With r2SCAN, we obtain for Tl2ZrO3 (Pnma) a density of 7.77 g/cm³ and a cohesive energy of 5.23 eV/atom.

With r2SCAN, we obtain for Ge3Sn (No. 115) a density of 5.42 g/cm³, an energy above competing phases of 48 meV/atom, a cohesive energy of 3.68 eV/atom and a states at Fermi level of 0.02 per eV per atom.